Calculated properties

Crystal	Symmetry	Case	Functional	Result
BaLaAgTeS2	Cmcm	electrons	HSE06 + SOC	largest ratio of power factor to scattering time at 300 K 5.2 ×10¹⁰ W/(m K² s); largest ratio of power factor to scattering time at 600 K 13 ×10¹⁰ W/(m K² s); largest ratio of power factor to scattering time at 900 K 21 ×10¹⁰ W/(m K² s)
tetragonal magnesium rhodium aluminum germanide Mg2Rh4AlGe	P4/mmm	-	r2SCAN	superconducting transition temperature for μ* = 0.10 0.00 K; superconducting transition temperature for μ* = 0.16 0.00 K
trigonal BiB2O4F	P3_2	electrons in the conduction band	r2SCAN + SOC	Seebeck coefficient at 900 K and a carrier concentration of 1e+18 cm⁻³ -780 μV/K; Seebeck coefficient at 900 K and a carrier concentration of 1e+19 cm⁻³ -581 μV/K; Seebeck coefficient at 900 K and a carrier concentration of 1e+20 cm⁻³ -383 μV/K; Seebeck coefficient at 900 K and a carrier concentration of 1e+21 cm⁻³ -185 μV/K
trigonal barium cobalt tantalum oxide Ba3CoTa2O9	P-3m1	-	r2SCAN+U	vibrational Helmholtz energy A_vib at 50 K 56 meV atom⁻¹; vibrational Helmholtz energy A_vib at 100 K 53 meV atom⁻¹; vibrational Helmholtz energy A_vib at 200 K 41 meV atom⁻¹; vibrational Helmholtz energy A_vib at 298 K 21 meV atom⁻¹; vibrational Helmholtz energy A_vib at 600 K -81 meV atom⁻¹; vibrational Helmholtz energy A_vib at 1000 K -272 meV atom⁻¹